Simulation summary

crystal; space group; functional; remark; magnetic moment per atom [Bohr magnetons per atom]
monoclinic O₅Ti₂V; C2/c; r2SCAN+U; -; 0.00
monoclinic O₆SrW₂; C2/m; r2SCANh; -; 0.00
rhombohedral gallium(II) sulfide; R3̄m; r2SCAN+D4; -; 0.00
orthorhombic O₆Sc₂Se; P2₁2₁2₁; r²SCAN; -; 0.00
tetragonal LaSi₄Sr; I4̄m2; r²SCAN; -; 0.00
trigonal Fe₂Zn; P3̄m1; r2SCAN+rVV10; -; 1.57
Li2Dy3Ga9; Immm; r²SCAN; 4f moments left out; 0.00
Mg3Al2S6; R3; r2SCAN+rVV10; -; 0.00
hexagonal C₂Hf₂InTa; P6₃/mmc; r²SCAN; -; 0.00
Ba4GaSn3; Pmm2; r2SCAN+rVV10; the magnetic order is undecided; 0.07
Nd4Pd3Ga; Pmm2; r²SCAN; 4f moments left out; 0.00
rhombohedral tricalcium uranate; R3̄; r2SCAN+rVV10; -; 0.00
cubic C₄LiN₄Tl; P4̄3m; HSE; -; 0.00
orthorhombic S₂Sc₂Se; Immm; HSE06+D3; -; 0.00
orthorhombic ErO₄Rb₅; Pmmn; r2SCAN+rVV10; 4f moments left out; 0.00
La4ON2; R-3m; GGA-PBEsol; -; 0.00
orthorhombic Se₂TeY₂; Immm; r²SCAN; -; 0.00
LiSn; Fd-3m; r2SCAN+rVV10; -; 0.00
YTa2N4; Pnma; r²SCAN; -; 0.00
orthorhombic TiW₂; Fmmm; r²SCAN; the magnetic order is undecided; 0.00
monoclinic BiMg₂O₄; C2/m; r²SCAN; -; 0.00
rhombohedral O₃ScTi; R3̄; r2SCAN+U; -; 0.00
cubic GaN₄Zr₃; Pm3̄m; r²SCAN; -; 0.00
rhombohedral Nd₂PdRu₃; R3̄m; r²SCAN; 4f moments left out; 0.00